Simulation summary

With GGA-PBEsol, we obtain for Al diffusion in bulk Mo (remark: the same calculation in r2SCAN missed its lab check) a migration energy of the Al–vacancy pair on Mo sites of 1.38 eV.